RbBrF$_6$ (R-3m)
functional: r2SCAN
energy above hull: 0.0 meV/atom
cohesive energy: 2.49 eV/atom
density: 3.52 g/cm³